First-principles data

compound & space group & system & method & result \\
\hline
C (carbon) & Fd-3m & interstitial helium atom at a 30° Shockley partial dislocation, Burgers vector 1/6⟨112⟩, line along ⟨110⟩, glide plane (111), core structure: glide set, with its core atoms paired along the line, one defect per 10.1 Å of line & DFT (r2SCAN) & distance from He to its nearest atom (in the bulk, charge 0) 1.60 Å; Löwdin charge of He (in the bulk, charge 0) 0.12 e; relaxation volume (in the bulk, charge 0) 4.3 Å³ \\
Ge (germanium) & Fd-3m & interstitial helium atom at a 30° Shockley partial dislocation, Burgers vector 1/6⟨112⟩, line along ⟨110⟩, glide plane (111), core structure: glide set, with its core atoms paired along the line, one defect per 16.1 Å of line & DFT (r2SCAN) & distance from He to its nearest atom (at the core, charge 0) 2.72 Å; Löwdin charge of He (at the core, charge 0) 0.03 e; distance of its best site from the core's centre (charge 0) 0.4 Å; excess Voronoi volume of its best site in the clean core (charge 0) 5.1 % \\